Computed values

monoclinic Ca3Hf2TaN6 [C2/m], (100) slab, 20.8 Å thick
functional: GGA-PBEsol
surface energy: 1.16 J/m2

tetragonal Pb2Sn2S3Se [P4mm], (110) slab, 8.8 Å thick
functional: GGA-PBEsol
surface energy: 0.29 J/m2

monoclinic Ti2TaMo6 [C2/m], (010) slab, 19.8 Å thick
functional: r²SCAN
surface energy: 2.88 J/m2

Ta4NiP [P4/mcc], (101) surface, 7.6 Å film
functional: HSEsol
remark: doubtful: it includes the strain energy of another functional's geometry
surface energy: 2.93 J/m2

trigonal U2AsN2 [P-3m1], (11-20) slab, 5.7 Å thick
functional: LDA
surface energy: 1.83 J/m2

tetragonal Zn2GeTe4 [I-42m], (101) slab, 16.0 Å thick
functional: WC
remark: doubtful: it includes the strain energy of another functional's geometry
surface energy: 0.33 J/m2

tetragonal PtNi4Cu4 [I4/mmm], (100) slab, 7.6 Å thick
functional: EAM (force field)
surface energy: 2.04 J/m2

trigonal Hf2NbC3 [P-3m1], (10-10) slab, 11.1 Å thick
functional: r²SCAN+SOC
remark: doubtful: it includes the strain energy of another functional's geometry
surface energy: 3.69 J/m2

MoNiP [Pnma], (001) surface, 10.4 Å film
functional: vdW-DF2
remark: doubtful: it includes the strain energy of another functional's geometry
surface energy: 1.25 J/m2

hexagonal SmPdZn [P-62m], (10-10) slab, 6.2 Å thick
functional: SevenNet-l3i5 (machine-learned potential)
surface energy: 0.87 J/m2

tetragonal TiTaNbRu3 [P4mm], (110) slab, 6.5 Å thick
functional: r²SCAN
surface energy: 2.53 J/m2

Al4AsSb3 [P3m1], (11-20) surface, 6.4 Å film
functional: GGA-PBEsol
surface energy: 0.59 J/m2

C14 TiCr2, (10-10) slab, 4.2 Å thick
functional: GGA-PBEsol
surface energy: 3.14 J/m2

orthorhombic Cr2Pd6Ni [Fmmm], (001) slab, 11.6 Å thick
functional: r²SCAN
remark: not the ground state; doubtful
surface energy: 1.78 J/m2

orthorhombic TiW [Cmme], (010) slab, 4.5 Å thick
functional: r²SCAN
surface energy: 2.69 J/m2

tetragonal V4MoPt5 [P4/mmm], (110) slab, 7.6 Å thick
functional: HSE06
remark: doubtful: it includes the strain energy of another functional's geometry
surface energy: 2.88 J/m2

trigonal TlCdInBr6 [P312], (11-20) slab, 14.0 Å thick
functional: r²SCAN+SOC
remark: doubtful: it includes the strain energy of another functional's geometry
surface energy: 0.14 J/m2

monoclinic Zr3W3N4 [C2], (100) slab, 7.8 Å thick
functional: HSE06
remark: doubtful: it includes the strain energy of another functional's geometry
surface energy: 2.07 J/m2

cubic aluminum [Fm-3m], (001) slab, 6.0 Å thick
functional: rSCAN
remark: doubtful: it includes the strain energy of another functional's geometry
surface energy: 1.06 J/m2
expt.: Al (Fm-3m): mean surface energy 0.98 J/m²

orthorhombic zinc metasilicate [Pnma], (001) slab, 9.6 Å thick
functional: GGA-PBEsol
surface energy: 1.28 J/m2

tetragonal Cs3Au2Br [P4/mmm], (110) slab, 8.9 Å thick
functional: vdW-DF2
remark: doubtful: it includes the strain energy of another functional's geometry
surface energy: 0.21 J/m2

U2Ir2Sn [P4/mbm], (100) surface, 3.8 Å film
functional: GGA-PBEsol
surface energy: 1.89 J/m2

Ni3Cu [P4/mmm], (110) surface, 7.0 Å film
functional: r²SCAN
surface energy: 2.39 J/m2

Ba5Bi2O2 [C2/m], (010) surface, 8.3 Å film
functional: PBEsol+D3
remark: doubtful: it includes the strain energy of another functional's geometry
surface energy: 0.69 J/m2